Simulation summary

Ce-substituted Pca2₁ ZrO2, 12.5% of cation sites (in-plane lattice fixed to the polar phase's (111) plane at +2% biaxial strain, most stable orientation of this phase, one Zr28Ce4O64 special quasirandom structure) was studied in DFT (LDA) (remark: not checked against measurements), where its relative energy (polar Pca2_1 film = 0) equals 0.0 meV per formula unit.
gaseous TaH2(HCOO)Cp2 was studied in ωB97X-D3(BJ), where its permanent dipole moment equals 3.63 D.
The H–vacancy complex (H(i)–v(Au)) in gold (Au) in Fm-3m, cubic was studied in DFT (r2SCAN) (remark: not checked against measurements), where its site energy of H relative to its most favourable site, E_f − E_f,min equals 0.19 eV.
a free-standing (001) slab of polar orthorhombic (Pca21) ZrO2 with 6 cation layers (polar axis along c, 1×2 cell of 53 Å² with 1 Ba on Zr sites in the middle layers, 1 O vacancy, and 2 each of OH⁻ added on the positive face and H⁺ on the negative face) was studied in r²SCAN+rVV10 (remark: not checked against measurements), where its ECN_av(Ba) equals 8.6, its ⟨d_bond⟩ of Ba equals 2.699 Å, its avg. Ba partial charge (Bader) equals 1.55 e, its minimum distance between Ba and the oxygen vacancy equals 1.66 Å and its average change in the vectors between bonded atoms far from any dopant equals 0.15 Å.
Within DFT (r2SCAN), SiGe (F-43m) with Be on 3.12% of the Ge sites (7.3×10²⁰ cm⁻³) (ordered alloy, periodic array of neutral dopants, at the undoped r2SCAN lattice, no spin-orbit coupling) (remark: not checked against measurements) is found to have a CBM-referenced L-valley energy of the dopant-free host of 0.421 eV and a doping-induced shift of the L valley relative to the conduction band edge of 0.015 eV.
Within DFT (r2SCAN), the Al–Li complex (AlGa–LiZn) in indium gallium zinc oxide (InGaZnO4) in P2/m, monoclinic (cation-ordered structure, total magnetic moment 1 μB for q = 0 and 0 μB for q = -1) (remark: the pair isn't bound at some charges; depends on the cell's size; from an extrapolated curve; such values missed their lab check) is found to have a relaxation energy in charge state 0, from the equilibrium geometry of charge state -1 of 0.28 eV and a Huang-Rhys parameter for charge state 0, from the relaxed geometry of charge state -1 of 4.7.
The etch reaction CoF2(s) + Hhfac(g) → CoF(hfac)(g) + HF(g) of CoF2 in its bulk form in P42/mnm was studied in r²SCAN+rVV10, where its overall reaction energy per atom removed equals 2.38 eV.
Within rev-vdW-DF2, an ordered monolayer of the carboxylic acid C13H26O2 (R-COOH → RCOO* + ½ H2, R = dodecyl) on bare Nb(110) (4.34 molecules per nm², 1 per cell) (remark: this kind of calculation missed its lab check; such changes were mostly too negative; a carboxylate has bent over, and binds through its carbon too) is found to have a work function difference (coated minus uncoated) of -1.23 eV.
Within r²SCAN-D4/SMD//B3LYP-D4, the aqueous cleavage of the Si-Ge bond of SiH(GeH3)(SiH3)-GeH3 (a cluster model of SiGe) by OH⁻ (3 further explicit waters, etchant at 1 mol/L, associative path) (remark: this method missed its lab check; no saddle was found, so a constrained structure stands in for it) is found to have a ΔG_TS2 relative to the free reactants (Si-Ge breaking, T = 25 °C) of 30.7 kJ mol⁻¹.
a chlorine adatom on platinum (100) was studied in RPBE (remark: the same calculation in r2SCAN+rVV10 missed its lab check on barriers), where its lowest hopping diffusion barrier equals 0.287 eV.
A free-standing 1.75 nm thick (110) film of HfN in Fm-3m (11 atomic layers, 300 K, current along [1-10]) was studied in PBEsol on rescaled r²SCAN geometries (remark: not checked against measurements), where its ballistic conductance per unit width at E − EF = -0.2 eV equals 19.7 G₀/nm, its ballistic conductance per unit width at E − EF = -0.1 eV equals 19.5 G₀/nm, its ballistic conductance per unit width at E − EF = +0.1 eV equals 21.0 G₀/nm and its ballistic conductance per unit width at E − EF = +0.2 eV equals 20.2 G₀/nm.
oxygen vacancy with incorporated hydrogen near the interface between amorphous HfO2 and the amorphous SiO2 beneath it (1.5 angstroms inside the SiO2 (amorphous) from interface 1) was studied in hybrid DFT (HSE06) (remark: one site in one model; a metastable level; this method missed its lab check), where its thermodynamic transition level ε(+1/0) relative to the valence band maximum of amorphous HfO2 equals 4.81 eV.
The reaction Si-O + HCl → Si-Cl + H-O of one molecule with one Si-O bond in amorphous SiO2 of ordinary density, built by bond switching (at one 1.61 Å bond picked as typical, with the attacked Si bonded to 4 O, and the leaving O to 2 Si at an angle of 146° to the bond) was studied in rev-vdW-DF2 on r²SCAN+rVV10 geometries (remark: not checked against measurements; the glass is a bond-switching model), where its initial-state energy (molecule next to the bond) referenced to the free gas and the bare glass equals 0.81 eV.
Au at the Ga position (AuGa) in zinc-blende gallium monophosphide (charge -1, spin 1/2, about Cs symmetry, nucleus: P with 4 Ga at 2.35 to 2.37 Å, 3.84 Å from the atom with the most spin) was studied in r²SCAN on HSE06 geometries (remark: the isotropic part lacks core polarization), where its isotropic hfcc a(³¹P) equals 24.6 MHz and its anisotropic part of the ³¹P hyperfine tensor, (A∥ − a_iso)/2 equals 7.54 MHz.
Within rev-vdW-DF2, Co/Si-terminated CoSi2(110) with one Si atom in the outermost plane replaced by Sc is found to have a vertical offset of Sc above the highest atoms of the clean substrate of 0.38 Å, a distance of Sc from the ideal lattice position of 0.43 Å, a d_min(Sc–Co) of 2.54 Å, a d_min(Sc–Si) of 2.74 Å, a q_Bader(Sc) of 1.37 e and a maximum displacement of the host atoms of 0.20 Å.
the Si–O bond-breaking reaction of HF with the gallium silicate cluster SiF3-OGa(OH)2(H2O) in water (associative pathway, 3 additional explicit waters, etchant concentration 1 mol/L) was studied in ωB97M-V/SMD//B3LYP-D4 (remark: this method missed its lab check; includes the metal's uptake of water; the metal may hold too few waters; forms with a further bridge, which can be much lower, were left out), where its ΔE_elec of the reactant complex vs. separated reactants equals -72.5 kJ mol⁻¹, its ΔE‡_el (separated reactants → TS1, Si-F bond formation) equals -66.4 kJ mol⁻¹, its electronic energy ΔE of the first intermediate (an adduct) with the separated reactants as zero equals -104.5 kJ mol⁻¹, its ΔE(TS2, H transfer) relative to separated reactants equals -71.8 kJ mol⁻¹, its relative electronic energy of the second intermediate (adduct, separated reactants set to zero) equals -88.7 kJ mol⁻¹ and its electronic energy of TS3 (Si–O bond formation) relative to separated reactants equals -71.9 kJ mol⁻¹.